Simulation summary

r²SCAN predicts that Mg18Zn8TiO27 (R-3m) has a shear modulus of 95 GPa and a Young's modulus of 241 GPa.
r2SCAN, without spin-orbit coupling, at 300 K predicts that SrMg2As2 (P-3m1) has a density-of-states mass of the electrons of 1.41 mₑ and a density-of-states mass of the holes of 1.55 mₑ.
r²SCAN gives the (221) surface of Mn3Co (Cmcm) a work function of 4.58 eV.
r²SCAN gives Y3GaTe2 (Immm) a density of 5.76 g/cm³, an energy above competing phases of 19 meV/atom, a cohesive energy of 4.61 eV/atom and a states at Fermi level of 0.26 per eV per atom.
the study of a defect (r2SCAN+rVV10, against HSE06's band edges) gives an O interstitial defect in alacranite (As8S9) a defect's formation energy in mid-gap, under the growth that favours it of 1.10 eV and an interstitial's formation energy in mid-gap, from its element of -0.99 eV.
r2SCAN+rVV10 gives orthorhombic zinc germanium dinitride a density of 6.12 g/cm³, an energy above competing phases of -235 meV/atom and a cohesive energy of 4.23 eV/atom.
r²SCAN gives CaNiF6 (R-3) a volume of 12.8 Å³ per atom.
r²SCAN predicts that Cs12Ir3MoF28 (Immm) has a shear modulus of 8 GPa and a Young's modulus of 22 GPa.
r²SCAN gives MnIr2 (Cm) a shear modulus of 136 GPa and a Young's modulus of 347 GPa.
r²SCAN gives V2ReC (P6_3/mmc) a net moment of 0.00 μB per atom.
r²SCAN predicts that the (112) surface of CaCu2Si2 (I4/mmm) has a surface energy of 1.22 J/m².
r²SCAN gives MnSn3 (P-1) a bulk modulus of 45 GPa.
r2SCAN+rVV10 predicts that Pd2SbPo (P-6m2) has a density of 10.32 g/cm³, a cohesive energy of 3.88 eV/atom and a states at Fermi level of 0.46 per eV per atom.
RPBE predicts that the (011) surface of In3PS2 (Immm) has an adsorption energy of OH by RPBE of -0.02 eV.
r2SCAN+rVV10 predicts that SmAg3Se3 (R-3) has a shear modulus of 22 GPa and a Young's modulus of 58 GPa.
r²SCAN predicts that MgCu7Al5 (Imm2) has a shear modulus of 67 GPa and a Young's modulus of 169 GPa.
r2SCAN+U gives HfNb8Mo7O32 (Fmm2) a volume of 12.0 Å³ per atom.
r2SCANh predicts that SrV4O9 (P4/n) has an energy of formation of -2.87 eV per atom.
r²SCAN gives a H interstitial defect in cubic dimagnesium germanide (remark: may include the filling of a band) a binding energy of one added H atom of -1.38 eV.
r²SCAN gives the (001) surface of Ca2Pt7InP3 (I-4m2) a surface energy of 1.33 J/m².
r2SCAN+rVV10 predicts that Ti3RuO8 (Immm) has a density of 4.94 g/cm³, an energy above competing phases of 44 meV/atom and a cohesive energy of 6.47 eV/atom.
r²SCAN gives the (10-10) surface of Nd6OsTe2 (P-62m) a work function of 2.84 eV.
r²SCAN gives ScPt6Sb (P4/mmm) a density of 17.16 g/cm³, an energy above competing phases of 60 meV/atom, a cohesive energy of 5.74 eV/atom and a states at Fermi level of 0.40 per eV per atom.
r2SCAN+rVV10 predicts that PrIrCl (P-3m1) has an energy of formation of -1.58 eV per atom.
r²SCAN predicts that La3BiO6 (Ia-3) has a net moment of 0.00 μB per atom.
band alignment in G0W0 (on r2SCAN's bands) gives the (110) surface of Bi2MoO6 (C2/m) (remark: about 1.1 eV more on a face of like energy; the crystal distorts in a learned potential) an ionisation energy by G0W0 of 6.75 eV and an electron affinity by G0W0 at the most stable face of 4.09 eV.
r2SCAN+rVV10 gives GdB (Cmcm) an energy of formation of -0.43 eV per atom.
r²SCAN gives Ta3AlC2 MAX phase a density of 12.46 g/cm³, an energy above competing phases of -14 meV/atom, a cohesive energy of 7.73 eV/atom and a states at Fermi level of 0.07 per eV per atom. In the lab, Ta3AlC2 (P63/mmc) shows a density of 12.2 g/cm³ (theoretical density from lattice parameters).
HSE gives double perovskite Na2LiAlH6 an energy of formation of -0.26 eV per atom.
r²SCAN gives chalcopyrite CuBSe2 (I-42d) a density of 5.71 g/cm³, an energy above competing phases of 42 meV/atom and a cohesive energy of 3.97 eV/atom.
r2SCAN+rVV10 gives Au3SnBi2 (Cmcm) a net moment of 0.00 μB per atom.
the study of doping limits (r2SCAN, against HSE06's band edges) gives Cu2InGaS4 (I-42m) a n-type doping limit below the conduction-band bottom of 0.01 eV and a p-type doping limit above the valence-band top of -0.24 eV.